Simulation summary

- MnGa2S4 (I-4): r2SCAN meta-GGA density 3.50 g cm⁻³, energy above the convex hull of competing phases -17 meV/atom, atomization energy per atom 3.88 eV atom⁻¹; vs measured: MnGa2S4 (α, C2/c): density = 3.6 g/cm³ (X-ray density)
- Hg4CdTe5 (P3m1): r²SCAN+rVV10 density 7.42 g cm⁻³, energy above the convex hull of competing phases 8 meV/atom, atomization energy per atom 1.91 eV atom⁻¹
- LiAg4Cd7In4Se15I (P1): HSEsol density 5.61 g cm⁻³, energy above the convex hull of competing phases 26 meV/atom
- anti-CdI2-type Ti2O: DFT (PBEsol) density 5.20 g cm⁻³, density of states at the Fermi energy 0.35 per eV per atom; vs measured: density = 5 g/cm³ (hexagonal, X-ray density)
- Zr6Pb4C3 (R-3m): r2SCAN meta-GGA density 9.15 g cm⁻³, energy above the convex hull of competing phases 37 meV/atom, atomization energy per atom 5.95 eV atom⁻¹, density of states at the Fermi energy 0.37 per eV per atom
- BaLa5AlSnO2 (P4/mmm): r²SCAN+rVV10 density 6.37 g cm⁻³, energy above the convex hull of competing phases 47 meV/atom, atomization energy per atom 5.19 eV atom⁻¹, density of states at the Fermi energy 0.65 per eV per atom
- Ca2BiScO6 (P21/c): DFT (PBEsol) density 5.60 g cm⁻³, energy above the convex hull of competing phases -20 meV/atom
- Th2Co2In (Immm): r2SCAN meta-GGA density 10.63 g cm⁻³, energy above the convex hull of competing phases 84 meV/atom, atomization energy per atom 4.95 eV atom⁻¹, density of states at the Fermi energy 0.78 per eV per atom
- Ca47Sc2Al17 (P1): r2SCAN meta-GGA density 1.89 g cm⁻³, energy above the convex hull of competing phases 38 meV/atom, atomization energy per atom 2.68 eV atom⁻¹, density of states at the Fermi energy 0.41 per eV per atom
- B2O3 (P-6), ISPIN = 1: r2SCAN meta-GGA density 1.61 g cm⁻³, atomization energy per atom 6.68 eV atom⁻¹; vs measured: B2O3 (amorphous): density = 1.8 g/cm³; B2O3 (phase not stated): cohesive energy = 748.81 kcal/mol (single crystal, 0 K)
- Cu2SiO3 (Immm): r2SCAN meta-GGA density 3.35 g cm⁻³, energy above the convex hull of competing phases 135 meV/atom, atomization energy per atom 5.13 eV atom⁻¹
- CsSc8Te10 (Pmm2): r2SCAN meta-GGA density 4.96 g cm⁻³, energy above the convex hull of competing phases 10 meV/atom, atomization energy per atom 4.34 eV atom⁻¹, density of states at the Fermi energy 0.31 per eV per atom
- Hf3Sn7O20 (P2/m): r2SCAN meta-GGA density 7.63 g cm⁻³, energy above the convex hull of competing phases 13 meV/atom, atomization energy per atom 5.73 eV atom⁻¹
- Ba3Ga2N4 (Pnna): r²SCAN+rVV10 density 6.24 g cm⁻³, energy above the convex hull of competing phases -30 meV/atom, atomization energy per atom 4.34 eV atom⁻¹; vs measured: density = 6.148 g/cm³ (orthorhombic, calculated from X-ray cell)
- Pt4B3 (C2/c): r2SCAN meta-GGA density 15.31 g cm⁻³, energy above the convex hull of competing phases 63 meV/atom, atomization energy per atom 6.06 eV atom⁻¹, density of states at the Fermi energy 0.25 per eV per atom
- WRuB4 (P-6m2): r2SCAN meta-GGA density 9.89 g cm⁻³, energy above the convex hull of competing phases 44 meV/atom, atomization energy per atom 6.82 eV atom⁻¹, density of states at the Fermi energy 0.33 per eV per atom
- Ta2Co2AlSb (I-42d): r2SCAN meta-GGA density 10.61 g cm⁻³, atomization energy per atom 5.57 eV atom⁻¹
- bismuthinite (Bi2S3): r²SCAN+rVV10 density 6.81 g cm⁻³, energy above the convex hull of competing phases -83 meV/atom, atomization energy per atom 3.32 eV atom⁻¹; vs measured: density = 6.78 g/cm³ (bismuthinite, natural mineral), cohesive energy = 2.89 eV per atom (heats of formation)
- BiTaO5 (Cc): r2SCAN meta-GGA density 8.75 g cm⁻³, energy above the convex hull of competing phases 164 meV/atom, atomization energy per atom 5.41 eV atom⁻¹
- orthorhombic perovskite NaMgH3: r2SCAN meta-GGA density 1.52 g cm⁻³, energy above the convex hull of competing phases -16 meV/atom, atomization energy per atom 2.26 eV atom⁻¹
- NiAs-type VS, ISPIN = 1: r2SCAN meta-GGA density 5.21 g cm⁻³, atomization energy per atom 4.82 eV atom⁻¹, density of states at the Fermi energy 0.73 per eV per atom; vs measured: VS (hexagonal, P63/mmc): density = 4.89 g/cm³ (theoretical density)
- Ga4SbAsP2 (I-4): r²SCAN+rVV10 density 4.95 g cm⁻³, energy above the convex hull of competing phases 32 meV/atom, atomization energy per atom 3.52 eV atom⁻¹
- Sr6Nb2O11 (P1): r²SCAN+rVV10 density 5.10 g cm⁻³, energy above the convex hull of competing phases -8 meV/atom, atomization energy per atom 6.18 eV atom⁻¹
- Ag2HgGeSe4 (I-4): r²SCAN+rVV10 density 6.39 g cm⁻³, energy above the convex hull of competing phases 16 meV/atom, atomization energy per atom 2.97 eV atom⁻¹